DFT results

Compound, Symmetry, Case, Theory, Remark, Result
Ti-Cu compound TiCu4, No. 87, -, DFT-PBEsol, -, lowest zone-center optical phonon frequency (negative if imaginary) 164.6 1/cm; phonon-limited basal-plane resistivity at 300 K 24.71 uOhm cm; phonon contribution to the c-axis resistivity at 300 K 12.92 uOhm cm; electron-phonon coupling parameter 0.150; electron mean free path at 300 K 12.42 nm
Ca-La-Ni compound Ca2LaNi, No. 99, -, vdW-DF-cx, -, electronic DOS in a window of about ±0.2 eV centered on the Fermi energy 0.945 states/eV per atom; average band velocity magnitude at EF 2.458 10⁵ m/s
RbSbTe2, No. 166, -, DFT-r2SCAN, -, computed energy band gap 0.92 eV
VNi2Ga3, P4/mmm, -, PET-OMat-S (machine-learned potential), -, mean atomic volume 13.0 Å³/atom
VMoSi4 (vanadium molybdenum silicide), No. 12, -, rev-vdW-DF2, -, electronic DOS in a window of about ±0.2 eV centered on the Fermi energy 0.357 states/eV per atom
Sn3Si5GeC3, No. 8, -3% isotropic strain within the (001) plane, DFT-r2SCAN, -, lattice parameter along the a axis 6.234 angstrom; lattice parameter b 10.80 angstrom; lattice constant c 6.534 angstrom; theoretical density 4.820 g/cm³; mean nearest-neighbor separation 2.076 angstrom; minimum first-shell coordination distance d_min of C 1.888 angstrom
BaZnTe2O7, No. 40, at 2.5 GPa, DFT-r2SCAN, -, "lowest zone-center optical phonon frequency (negative if imaginary) 62.72 1/cm; orientationally averaged electronic relative permittivity εr,∞ 4.029; polarization-averaged long-wavelength refractive index 2.007"
BaTa2O6 (barium tantalum oxide), No. 162, -, HSE06+BSE, -, Eb^exc of the direct-exciton ground state 1.143 eV; E_opt (first bright exciton) 4.889 eV; n_BSE(589 nm) 2.089
Cs2MgSnTe4, I-42m, -, DFT-r2SCAN, -, directionally averaged hole effective mass (harmonic mean) 0.601 m_0
AlGe2Sb, No. 122, +1.6% isotropic strain within the (001) plane, optB86b-vdW, -, strain energy 3.483 meV/atom; mean in-plane stress σ∥ (positive = tensile) 1.276 GPa
CaZn2AlSi (calcium zinc aluminum silicide), No. 119, -, r2SCAN+SOC, -, mean atomic volume 18.1 Å³/atom
BaHOBr, No. 186, -, DFT-r2SCAN, -, lowest zone-center optical phonon frequency (negative if imaginary) 23.79 1/cm
KNaS (potassium sodium sulfide), No. 194, -, MN15-L, -, directionally averaged hole effective mass (harmonic mean) 0.912 m_0
Cs2BiF6 (cesium bismuth fluoride), No. 164, -, DFT-HSE06, "doubtful: the average over energy may be far from the value at the Fermi level itself, and can even change the other way", electronic DOS in a window of about ±0.4 eV centered on the Fermi energy 0.300 states/eV per atom
K2MgH3F, No. 71, +1% isotropic strain within the (001) plane, DD-PBE0, -, computed energy band gap 6.34 eV
Ti4Pt4Pb3Si, Amm2, -, PET-OMAD-S (machine-learned potential), -, bulk modulus B 141 GPa
HfCo3B (hafnium cobalt boride), No. 221, -, mBEEF, -, mean atomic volume 10.9 Å³/atom
TiCu4Al, Cmmm, -, DFT-HSE06, doubtful: it includes the strain energy of another functional's geometry, enthalpy of formation -0.19 eV per atom
HfSe (hafnium selenide), No. 109, fixed HfS cell, optB86b-vdW, -, lowest zone-center optical phonon frequency (negative if imaginary) 127.3 1/cm
BaSrTiNbO6, No. 216, -, DFT-HSE06, -, computed energy band gap 0.00 eV
V-Cu-Zn compound VCu2Zn, No. 123, -, DFT (LDA), doubtful: it includes the strain energy of another functional's geometry, enthalpy of formation 0.01 eV per atom
CaAg2Se2, P-3m1, -, revTPSS, -, directionally averaged hole effective mass (harmonic mean) 0.592 m_0
Mn-Fe-Co-Ni compound MnFe3Co2Ni2, No. 21, -, DFT-r2SCAN, doubtful: it relaxed to a cell whose proportions differ from the given one's by over 8%, magnetization M 2.17 μ_B/atom
Al4NP2As, No. 115, -, PET-OMat-S (machine-learned potential), -, lowest zone-center optical phonon frequency (negative if imaginary) 86.69 1/cm